Simulation summary

- HfN in Fm-3m, randomly placed N vacancies, 12.0 per 100 lattice sites, or 24% of the N sites: PBEsol shortest N–N distance 3.12 Å, shortest N–Hf distance 2.16 Å, shortest Hf–Hf distance 3.06 Å
- gas-phase ion-pair formation e⁻ + SnH2(SiH3) → SnH2⁺ (as loosely held pieces) + SiH3⁻ + e⁻: ωB97M-V//ωB97X-D3(BJ) (remark: not checked against measurements) 0 K thermochemical threshold energy 8.02 eV
- shorted metal-ferroelectric-metal structure of Pca2_1 Hf₀.₅Zr₀.₅O₂(001) with B-terminated TiB₂(0001) as top and bottom electrodes, 8 cation layers thick, ordered alloy, AlB₂-type TiB₂ strained to match the film, abrupt interfaces, single domain, polarization relative to cubic fluorite: PBEsol on r²SCAN+rVV10 geometries (remark: not checked against measurements) Ez in the film (+z along the out-of-plane polarization) 3.3 MV/cm
- atomic Si on the stepped Ir(211) surface, silicon coverage of 1.4 nm⁻², most stable position: rev-vdW-DF2 (remark: this method missed its lab check on pure metals) adsorption energy (Si taken from solid Si, negative if exothermic) -2.23 eV
- gaseous MgCp(NHMe)⁺, doublet, cation of: (cyclopentadienyl)(methylamido)magnesium: ωB97X-D3(BJ) r(Mg-C) (center to ligand) 2.244 Å, distance between the magnesium and nitrogen atoms 2.067 Å, Cnt–Mg–N angle (Cnt = cyclopentadienyl centroid) 176 °
- germanium (Ge), zinc interstitial defect (Znᵢ), neutral, defect concentration 1 × 10²⁰ cm⁻³: PBEsol (partly with r²SCAN force constants) + T-matrix and Boltzmann transport (remark: the same calculation in r2SCAN missed its lab check; from a small supercell, whose images affect the defect strongly; the host's gap nearly or wholly closes in this functional; sensitive to a small gap between the defect's levels) kL (T = 300 K, boundary scattering length 20 nm) 5.77 W/m-K, kL (T = 300 K, boundary scattering length 100 nm) 10.5 W/m-K, kL (T = 300 K, boundary scattering length 1000 nm) 17.2 W/m-K
- a-In–Ga–Zn–O with cation ratio In:Ga:Zn = 3:1:2, O atom (bonded to 2 In and 1 Ga; 3.30 Å from the defect) at interstitial H (charge -1; as H on metal; nearest metals In at 1.7 Å, Ga at 1.9 Å, Zn at 2.9 Å, Ga at 3.0 Å and Ga at 3.2 Å): r2SCAN (remark: not checked against measurements; a learned potential made the glass; usually not the lowest form at this charge; without the cell's charged background, about 0.2 eV higher per unit of positive charge; with the core hole its sign may differ) O 1s XPS binding energy shift (initial-state approximation) referenced to the mean of all O sites in the defect-free film 0.45 eV, defect-induced initial-state shift in the O 1s binding energy of the same atom 0.12 eV
- Hf₀.₅Zr₀.₅O₂:In,Ta (3.12 and 3.12 cat%, respectively) in the monoclinic P21/c phase, fully relaxed Hf₁₅Zr₁₅InTaO₆₄ supercell, one special quasi-random structure: HSE06 on r²SCAN+rVV10 geometries (remark: not checked against measurements) calculated electronic band gap (counting any defect levels) 5.21 eV
- NiSi in Pnma, Li on Si's site: RPBE on r²SCAN geometries (remark: not checked against measurements) dissolution energy of Li with elemental bulk Li and Si as reference states 0.36 eV
- wurtzite ZnO in P63mc, interstitial F, charge -1, no free-carrier scattering, 1e20 defects/cm³: r²SCAN + T-matrix and Boltzmann transport (remark: this method missed its lab check on dopants that give free carriers; the defect's scattering is probably a little low) κL (⊥ c, 300 K) 35.4 W/m-K, κph(300 K) along c 39.4 W/m-K
- gaseous ZnMe(NEtMe), name: (ethylmethylamido)(methyl)zinc: r²SCAN-D4//ωB97X-D3(BJ) (remark: not checked against measurements) vertical IP 7.25 eV, adiabatic ionization energy 7.07 eV
- cubic diamond (carbon), magnesium interstitial defect (Mgᵢ), +2 charge state, excluding phonon scattering by free carriers: r²SCAN + T-matrix and Boltzmann transport (remark: this method missed its lab check on dopants that give free carriers) critical defect density nc for a 10% loss of lattice thermal conductivity (LTC) at 300 K 1.2e+18 cm^-3, critical defect density nc for a 50% loss of lattice thermal conductivity (LTC) at 300 K 1.6e+19 cm^-3
- gas-phase reaction InCl2Br → InCl2 + Br: a collision-limit estimate on CCSD(T)//PBE0-D3(BJ) (remark: not checked against measurements) upper bound on log10(k∞/s⁻¹) at 200 °C -17.5, upper bound on log10(k∞/s⁻¹) at 300 °C -11.5, upper bound on log10(k∞/s⁻¹) at 400 °C -7.3
- the reaction CoCp2* → Co(cyclo[CCHCHCHCH])(Cp)* + H* on Al/Co-terminated CoAl(110): harmonic transition-state theory on r²SCAN+rVV10//rev-vdW-DF2 (remark: the same calculation in rev-vdW-DF2 missed its lab check on barriers; the program warned about an electronic state; the slab's lower magnetic state isn't used) log10 of the forward rate constant in s⁻¹ at 200 °C 12.2, log10 of the forward rate constant in s⁻¹ at 300 °C 12.4, log10 of the forward rate constant in s⁻¹ at 400 °C 12.6
- gaseous Ru(NH2)3, name: triamidoruthenium: binary-encounter-Bethe (BEB) theory on Hartree-Fock orbitals with an ωB97M-V threshold (remark: not checked against measurements; Hartree-Fock's electronic state may differ from DFT's) total electron-impact ionization cross section at 70 eV 13.2 Å², total electron-impact ionization cross section at 100 eV 13.0 Å², total electron-impact ionization cross section at 200 eV 10.6 Å², total electron-impact ionization cross section at 500 eV 6.39 Å², total electron-impact ionization cross section at 1000 eV 3.92 Å²
- reaction of Zr(OH)₂F–OZr(OH)₃ (model compound for ZrO₂) with HF and the H₃O⁺ ion that cleaves the Zr–O linkage in water, explicit solvation by 3 extra waters, 1 molar etchant in preassociated form, bond from metal to entering group formed first: LC-ωPBE-D3(BJ)/SMD//B3LYP-D4 (remark: this method missed its lab check; includes the metal's uptake of water; the metal may hold too few waters; forms with a further bridge, which can be much lower, were left out) TS4 Gibbs energy ΔG referenced to the separate reactants at 25 °C (Zr–O bond rupture) -118.5 kJ/mol, Gibbs energy ΔG of the post-reactive complex relative to the reactants at infinite separation (25 °C) -138.3 kJ/mol
- non-crystalline Si₃N₄ with surface concentrations [NH₂] = 4.3 nm⁻² and [NH] = 4.3 nm⁻², etch step (*N)2(*NH)Si(NH2) + H2O(g) → (*N)(*NH)Si(NH2)(OH) + *NH (H2O breaking the Si-N back bond (to *N)), Si center with Si-N distances of 1.71, 1.71, 1.81 and 1.85 Å before reaction, 1.85 Å bond cleaved, 1.16 nm² simulation cell: HSE06-D3(BJ)//r²SCAN+rVV10 (remark: not checked against measurements; its edge-sharing tetrahedra may be unusually reactive; one patch of a glass that a learned potential made; one site of one small amorphous model; the surface is metastable, as it has a lower form) E_rxn (product minus isolated reactants) -1.90 eV
- α-aluminum(III) oxide in R3̄c, fluorine-vacancy pair (FO–VO), in the q = +1 charge state: r2SCAN (remark: such values missed their lab check) initial-state O 1s core-level binding energy shift relative to the pristine crystal for an atom 3.9 Å from the defect center 0.53 eV
- am-InGaZnO₄ with a surface OH concentration of 6.9 per nm², C atom (bonded to 2 H, C and Al; one of 3 alike) of intact adsorbed AlEt3, surface concentration Γ = 0.86 nm⁻²: r²SCAN ΔSCF on r²SCAN+rVV10 geometries (remark: its lab check passed, but had no case like this; one small patch, and a learned potential made the glass; the surface is metastable, as it has a lower form; at best metastable, as a reacted form is lower) C 1s BE (vs. E_vac of the adsorbate-free surface, one-point calibration to experiment) 287.84 eV
- bare Ru(0001) slab, reaction [C6H5N]H* + HfCpCl3 → [C6H5N]Hf(C5H5)Cl2* + HCl (HfCpCl3 = trichloro(cyclopentadienyl)hafnium) at a full inhibitor layer of aniline (bound by aniline → C6H6N* + ½ H2; 1.9 per nm²), simulation cell cross-section 1.57 nm²: r²SCAN+rVV10 (remark: not checked against measurements; other bonds change too) reaction energy from the separated reactants to the separated products -1.04 eV
- aluminium nitride (AlN), substitutional carbon impurity at the nitrogen site (CN), total magnetic moment 0 μB for q = +5 and 1 μB for q = +4, metastable configuration at q = +4: HISS (remark: it has rearranged away from the named sites; an unsure charge correction) generalized coordinate change ΔQ, charge states +5/+4 2.45 amu^½ Å, largest atomic displacement between the +5 and +4 charge states 0.30 Å
- coincidence interface of tetragonal WSi2(110) with Ti-terminated TiN(111), 4:9 lattice match, 0.2° rotation, strains of 1.2% and 0.4% in TiN: RPBE (remark: the same calculation in r2SCAN missed its lab check; an idealized interface; its electronic or magnetic state is unsure) work of adhesion (W_adh) 3.92 J/m^2
- bare Rh(111), surface Rh atom (bonded to 9 Rh, and to N of the adsorbate; 0.1 Å above the adsorbate-free surface's top heavy atom; one of 2 alike) beside intact adsorbed NH2, coverage 1.01 per nm²: r²SCAN ΔSCF on r²SCAN+rVV10 geometries Rh 3d5/2 core-electron binding energy (CEBE) from EF on a scale anchored to one measured line 307.16 eV, XPS chemical shift of Rh 3d5/2 from the substrate component -0.06 eV, Rh 3d5/2 core-level shift excluding final-state screening, relative to the same line of the substrate -0.19 eV, relaxation contribution to the Rh 3d5/2 chemical shift with respect to the substrate peak 0.13 eV
- the gas-phase dissociative electron attachment e⁻ + BMe(NH3) → B(NH3)⁻ (as loosely held pieces) + CH3: PBE0-D3(BJ)//ωB97X-D3(BJ) (remark: not checked against measurements) 0 K thermochemical threshold energy 0.22 eV